DFT results

At the r2SCAN+rVV10 level, the band of the rock of CH3 bonded to N (mixed with the antisymmetric deformation of CH3 bonded to N; the highest in wavenumber of 3 such; one mode per cell) at the reacting site after the step Si-H* + Mo(NtBu)2(NMe2)2 → Si-Mo(NtBu)2(NMe2)* + HNMe2 on H/Si(100)-(2×1) at 1 ML coverage (one H on each dimerized Si) (cell area 1.2 nm²) (remark: not checked against measurements; the product may have lower forms) shows an integrated IR absorption intensity per cell, polarised along the surface normal of 3.2 km/mol.
At the DFT-PBEsol level, the band of the C-H stretch of CH3 bonded to N (mixed with the antisymmetric C-H stretch of CH3 bonded to N; the higher in wavenumber of 2 such; one mode per cell) at the reacting site after the step La-O-H* + Hf(NMe2)4 → La-O-Hf(NMe2)3* + HNMe2 (earlier: LaCp3 binds at O-H and loses Cp as CpH, then H2O replaces the grafted group's Cp with OH, releasing CpH (twice)) on hydroxylated (101) face of α-cristobalite SiO2 with 4.9 OH nm⁻² present as single silanols (cell area 1.6 nm²) (remark: not checked against measurements; another conformer than in r2SCAN+rVV10; other bonds also changed, which the equation doesn't show; the product may have lower forms; rough, from few k-points) shows an IR intensity per cell summed over both in-plane directions of 33 km/mol.
At the r2SCAN+rVV10 level, the band of the bend of OH bonded to two Hf (the 3rd highest in wavenumber of 3 such; 3 modes per cell) at the reacting site before the step O-H* + MoO2Cl2 → O-MoO2Cl* + HCl on hydroxylated m-HfO2(001) with 7.6 bridging OH/nm² (cell area 1.1 nm²) (remark: not checked against measurements; less sure, as it couples to atoms that were held) shows an integrated IR absorption intensity per cell, polarised along the surface normal of 61 km/mol.
According to DFT-PBEsol, the band of the Mo-N stretch of N bonded to Mo and Si (mixed with the Si-N stretch of N bonded to Mo and Si; twist of NH2 bonded to two Si; one mode per cell) at the reacting site after the step N-H* + MoF6 → N-MoF5* + HF on β-Si3N4(0001) with 6.0 NH2/nm² and 6.0 NH/nm² (cell area 1.5 nm²) (remark: not checked against measurements; other bonds also changed, which the equation doesn't show; the product may have lower forms) has an integrated IR absorption intensity per cell, polarised along the surface normal of 210 km/mol.